DFT results

Compound & System & Method & Remark & Relative energy with respect to the polar structure [meV per 10-atom cell] \\
\hline
one-layer CuYP2Se6 sheet adopting the CuInP2S6 structure & in a form with no polar shift, on its own relaxed lattice & r²SCAN+rVV10 & not checked against measurements & 61.62 \\
one-layer CuAlP2S6 sheet adopting the CuInP2S6 structure & in a form with no polar shift, on its own relaxed lattice & r²SCAN+rVV10 & not checked against measurements & 141.84 \\
one-layer CuGaP2Se6 sheet adopting the CuInP2S6 structure & in a form with no polar shift, on the polar form's lattice & r²SCAN+rVV10 & not checked against measurements & 89.49 \\